{"formula": "Bi3O", "sg": "P6_3/mcm", "xc": "TM", "cell volume per atom [Å^3/atom]": 23}
{"formula": "Ge6SnSe8", "sg": "R-3", "xc": "r2SCAN+rVV10", "cell volume per atom [Å^3/atom]": 26}
{"formula": "Ta3Mn8Mg", "sg": "P3m1", "xc": "MACE-MPA-0 (machine-learned potential)", "cell volume per atom [Å^3/atom]": 13}
{"formula": "Hf4Pt2In5", "sg": "P2/m", "xc": "PET-MAD-S 1.6 (machine-learned potential)", "cell volume per atom [Å^3/atom]": 21}